rev-vdW-DF2 run on CHCCHCCH* → CHCCHCC* + H* on Ru(0001) finished: length of the breaking C-H bond in the transition state = 1.60 Å, absolute value of the transition-state imaginary frequency, frozen slab = 945 cm⁻¹, Bader charge on the adsorbate in the transition state (net) = -1.11 e, zero-point energy contribution to the forward activation barrier = -0.14 eV
PBE0-D3(BJ)//ωB97X-D3(BJ) run on Cl⁻ + TiH2Cl⁺ (rearranged) ion-pair channel of gas-phase TiH2Cl2 under electron impact (remark: not checked against measurements) finished: E_th (thermochemical, 0 K) = 8.16 eV
scalar-relativistic Hartree-Fock run on Be–Br pair (neutral atoms, isolated), lowest electronic state found, relative to the separate atoms (remark: not checked against measurements) finished: energy relative to the separated atoms at R = 0.8 Å = 78.69 eV, energy relative to the separated atoms at R = 0.9 Å = 52.39 eV, energy relative to the separated atoms at R = 1 Å = 34.44 eV, energy relative to the separated atoms at R = 1.1 Å = 21.81 eV, energy relative to the separated atoms at R = 1.2 Å = 13.02 eV, energy relative to the separated atoms at R = 1.3 Å = 7.011 eV
r2SCAN run on amorphous InGaZnO4 with a low mass density of 5.24 g cm⁻³, In atom (bonded to 5 O at 2.05 to 2.38 Å), defect-free, quenched sample 2 (remark: such values missed their lab check, which had only other elements; a learned potential made the glass) finished: ¹¹⁵In quadrupolar coupling constant C_Q = -228 MHz, EFG asymmetry parameter η = 0.40
HSE06 run on B-Nb2O5 (C2/c), interstitial Ta (remark: the guest may have taken a host atom's site; this charge state isn't settled) finished: minimum Ta–O interatomic distance in charge state +5 = 1.92 Å, minimum Ta–O interatomic distance in charge state +3 = 1.82 Å, minimum Ta–O interatomic distance in charge state +2 = 1.83 Å, minimum Ta–O interatomic distance in charge state +1 = 1.83 Å
r2SCAN run on AlAs (F-43m, #216), in tension along [111], other stresses relaxed finished: shortest Al–As bond length at peak stress among bonds present in the unstrained crystal = 2.47 Å, longest Al-As distance at maximum stress among pairs that are neighbours in the undeformed lattice = 2.88 Å
ωB97M-V//r2SCAN+rVV10 run on hydroxylated bixbyite Y2O3(111) (3.1 bridging OH per nm²) with adsorbed CO2, coverage 0.52 per nm², intact (remark: not checked against measurements) finished: ΔE_ads (negative means binding) = -1.79 eV
r2SCAN-D4//ωB97X-D3(BJ) run on gas-phase dissociative ionization e⁻ + Y(EtCp)2 → Y(EtCp)⁺ (rearranged) + EtCp + 2 e⁻ (remark: not checked against measurements) finished: E_th (thermochemical, 0 K) = 9.09 eV
PBEsol on r2SCAN+rVV10 geometries run on short-circuited Al(111)/Pca2_1-HfO2(001)/Al(111) heterostructure, 8 cation planes thick, fcc Al strained to fit the film, abrupt single-domain model, polarization counted from cubic fluorite (remark: the same calculation in HSE06 missed its lab check; the electrode is strained by up to 7.3%) finished: n-type SBH (polarization away from the interface) = 1.53 eV, E_C − E_F at the interface that the polarisation points towards = 1.57 eV, Schottky barrier for holes Φ_Bp (P away from the contact) = 2.84 eV, E_F − E_V at the interface that the polarisation points towards = 2.80 eV
r2SCAN run on Cl-doped Σ11 (332)[1-10] symmetric tilt grain boundary in fcc Cu, substituting on the most open Cu site, one solute atom per 1.20 nm² (remark: this method missed its lab check) finished: E_seg relative to a substitutional site in bulk Cu (negative if bound) = -0.96 eV
PBEsol run on cluster of 6 Pt atoms on adsorbate-free tetragonal W2N(001) isostructural with β-Mo2N, unreacted with the surface (remark: the same calculation in r2SCAN+rVV10 missed its lab check; rests on an intact structure that is metastable against reacting with the surface; the surface is metastable, as it has a lower form) finished: energy of the heaped or upright form less the flat-lying form = 2.33 eV
DD-PBE0 run on F on O's site in amorphous In-Ga oxide (In:Ga = 3:1), at an O site originally bonded to Ga at 1.93 Å, Ga at 1.93 Å, In at 2.13 Å, Fermi level at the conduction band minimum, against ½F2 and ½O2 (remark: a learned potential made the glass; not checked against measurements; one site in one model) finished: formation energy at charge +1 = -1.09 eV, formation energy at charge -1 = 2.15 eV
transition-state theory on HSE06-D3(BJ)//r2SCAN+rVV10 run on amorphous SiO2 surface with an OH density of 4.1 nm⁻², dimethylbis(methylcyclopentadienyl)hafnium adsorbed, 1.45 nm² cell (remark: not checked against measurements; one patch of a glass that a learned potential made; the slab has a lower form) finished: Arrhenius activation energy of molecular desorption at 250 °C = 1.10 eV, lg(k_des/s⁻¹), molecular desorption, T = 150 °C = 4.2, lg(k_des/s⁻¹), molecular desorption, T = 250 °C = 6.7, lg(k_des/s⁻¹), molecular desorption, T = 350 °C = 8.4, lg(k_des/s⁻¹), molecular desorption, T = 450 °C = 9.6
PBEsol run on vacancy-compensated Zn-doped HfO2 (monoclinic, P21/c) with 9.38% Zn on cation sites and 4.69% vacancies on O sites, stress-free, one quasi-random Hf29Zn3O61 cell (remark: not checked against measurements) finished: relative energy with respect to the ferroelectric Pca2_1 phase = -44.2 meV per formula unit
r2SCAN run on amorphous Ga-Zn-O with Ga:Zn = 1:5, O atom (bonded to 4 Zn at 1.93 to 2.07 Å), defect-free, quenched sample 2 (remark: such values missed their lab check; a learned potential made the glass) finished: NQCC C_Q for ¹⁷O = -3.23 MHz, EFG asymmetry parameter η = 0.16
B2GP-PLYP-D3(BJ)//ωB97X-D3(BJ) run on the gas-phase dissociative ionization e⁻ + Co(O)H2 → Co(O)H + H⁺ + 2 e⁻ (remark: not checked against measurements; the double hybrid and the other functionals disagree; spin-contaminated; a species has a lower, rearranged form; the neutral has a lower form) finished: E_th (thermochemical, 0 K) = 13.71 eV